The (11-20) surface of BaSr2Cu [R-3m] (6.5 Å film) was studied in DFT-r2SCAN, where its mean density of states in a window of roughly ±0.2 eV centred on E_F equals 1.410 states/eV per atom.

The (110) surface of Zr [Fm-3m] (7.9 Å film) was studied in DFT-r2SCAN, where its mean density of states in a window of roughly ±0.2 eV centred on E_F equals 1.394 states/eV per atom.

an YZr3C2S2(11-20) slab [P3m1] (d_slab = 8.6 Å) was studied in DFT-PBEsol, where its mean density of states in a window of roughly ±0.2 eV centred on E_F equals 0.440 states/eV per atom.

HoNi2Ge2 [I4/mmm] was studied in DFT-PBEsol (remark: not the ground state), where its mean density of states in a window of roughly ±0.2 eV centred on E_F equals 1.966 states/eV per atom, its degree of spin polarisation around E_F equals -63.57 % and its largest on-site spin moment equals 3.618 μ_B.

Within DFT-HSE06, a Zr2Te(100) slab [C2/m] (d_slab = 7.6 Å) is found to have a mean density of states in a window of roughly ±0.2 eV centred on E_F of 0.778 states/eV per atom.

Within TM, Ta4NbW [P4/mmm] is found to have a mean density of states in a window of roughly ±0.2 eV centred on E_F of 1.130 states/eV per atom.

Within r2SCAN+SOC, a Ti4MoN4(101) slab [I4/m] (d_slab = 10.7 Å) is found to have a mean density of states in a window of roughly ±0.2 eV centred on E_F of 0.525 states/eV per atom.

a TiNi8(100) slab [I4/mmm] (d_slab = 11.1 Å) was studied in DFT-PBEsol, where its mean density of states in a window of roughly ±0.2 eV centred on E_F equals 1.462 states/eV per atom, its degree of spin polarisation around E_F equals -54.77 % and its largest on-site spin moment equals 0.657 μ_B.

Y3Ru2Au [P4/mmm] was studied in rev-vdW-DF2, where its mean density of states in a window of roughly ±0.2 eV centred on E_F equals 0.534 states/eV per atom.

a PuSb(001) slab [Fm-3m] (d_slab = 6.1 Å) was studied in mTASK, where its mean density of states in a window of roughly ±0.2 eV centred on E_F equals 0.765 states/eV per atom, its degree of spin polarisation around E_F equals 86.64 % and its largest on-site spin moment equals 5.207 μ_B.

Within r2SCAN+SOC, the (010) surface of Ba2Au2Sn [Immm] (12.8 Å film) is found to have a mean density of states in a window of roughly ±0.2 eV centred on E_F of 0.376 states/eV per atom.

A film, in (10-10) orientation, of Ca3RhIn3Ge2 (thickness t ≈ 13 Å (ordered-cell indices), Ba substitution at the outermost Ca sites) was studied in DFT (LDA), where its mean density of states in a window of roughly ±0.2 eV centred on E_F equals 0.641 states/eV per atom.

Within DFT-r2SCAN, a TiCuAl(11-20) slab [P-6m2] (d_slab = 6.3 Å) is found to have a mean density of states in a window of roughly ±0.2 eV centred on E_F of 0.912 states/eV per atom.

The (11-20) surface of SrGa5 [P6/mmm] (6.8 Å film) was studied in DFT-r2SCAN, where its mean density of states in a window of roughly ±0.2 eV centred on E_F equals 0.298 states/eV per atom.

TiCoNiZn [I-4m2] was studied in SCAN+rVV10, where its mean density of states in a window of roughly ±0.2 eV centred on E_F equals 0.425 states/eV per atom and its Fermi velocity averaged over the Fermi surface equals 4.185 10⁵ m/s.

Within DFT (LDA), the (110) surface of CaAgGa4 [C2/m] (5.1 Å film) (remark: doubtful) is found to have a mean density of states in a window of roughly ±0.2 eV centred on E_F of 0.423 states/eV per atom.

Mg2Ga [P6_3/mmc] was studied in WC, where its mean density of states in a window of roughly ±0.2 eV centred on E_F equals 0.367 states/eV per atom.

a Mg4PdAu2(0001) slab [R-3m] (d_slab = 7.3 Å) was studied in DFT-PBEsol (remark: doubtful), where its mean density of states in a window of roughly ±0.2 eV centred on E_F equals 0.410 states/eV per atom.

A film, in (001) orientation, of La3Y2Au3 (slab thickness of about 11 Å, surface indexed in the ordered cell) was studied in DFT-PBEsol, where its mean density of states in a window of roughly ±0.2 eV centred on E_F equals 1.435 states/eV per atom.

BaPt2Ga2 [P4/nmm] was studied in HISS, where its mean density of states in a window of roughly ±0.2 eV centred on E_F equals 0.468 states/eV per atom.

Within rVV10, a 2D form of NpOI [P4/nmm] (2 monolayers) (remark: doubtful) is found to have a mean density of states in a window of roughly ±0.2 eV centred on E_F of 1.279 states/eV per atom and a degree of spin polarisation around E_F of 100 %.

an Au3Ag3In2(11-20) slab [P3m1] (d_slab = 7.4 Å) was studied in DFT-r2SCAN, where its mean density of states in a window of roughly ±0.2 eV centred on E_F equals 0.294 states/eV per atom.

Within DFT-HSE06, Ba2Ca3Ag2 [C2/m] is found to have a mean density of states in a window of roughly ±0.2 eV centred on E_F of 0.725 states/eV per atom.

a VHfTaC3(100) slab [I4mm] (d_slab = 4.7 Å) was studied in DFT-r2SCAN, where its mean density of states in a window of roughly ±0.2 eV centred on E_F equals 0.467 states/eV per atom.

Within r2SCAN+SOC, a Ta2W3(10-11) slab [R-3m] (d_slab = 15.0 Å) is found to have a mean density of states in a window of roughly ±0.2 eV centred on E_F of 0.620 states/eV per atom.

Zr4Co [Ibam] was studied in DFT-PBEsol, where its mean density of states in a window of roughly ±0.2 eV centred on E_F equals 1.417 states/eV per atom.

Within DFT-PBEsol, a (100) film of Pd2ZnIn2 (about 10 Å thick (on the ordered crystal's own axes), with Mg for the outermost In) is found to have a mean density of states in a window of roughly ±0.2 eV centred on E_F of 0.320 states/eV per atom.

Within DFT-HSE06, a LaHfNbN3(100) slab [P2_1/m] (d_slab = 16.7 Å) is found to have a mean density of states in a window of roughly ±0.2 eV centred on E_F of 0.284 states/eV per atom.

an orthorhombic RuB2(100) slab (d_slab = 4.3 Å) was studied in r2SCAN+rVV10, where its mean density of states in a window of roughly ±0.2 eV centred on E_F equals 0.364 states/eV per atom.

A film, in (001) orientation, of Ti5Ru6As (thickness t ≈ 13 Å (ordered-cell indices), Mn substitution at the outermost Ti sites) was studied in HSE12s, where its mean density of states in a window of roughly ±0.2 eV centred on E_F equals 0.228 states/eV per atom, its degree of spin polarisation around E_F equals 4.70 % and its largest on-site spin moment equals 4.524 μ_B.

a MoRh2Co(100) slab [I4/mmm] (d_slab = 7.5 Å) was studied in r2SCAN+rVV10, where its mean density of states in a window of roughly ±0.2 eV centred on E_F equals 1.069 states/eV per atom, its degree of spin polarisation around E_F equals -3.23 % and its largest on-site spin moment equals 2.121 μ_B.

The (110) surface of V3Cr [P4/mmm] (8.2 Å film) was studied in DFT-PBEsol, where its mean density of states in a window of roughly ±0.2 eV centred on E_F equals 1.248 states/eV per atom.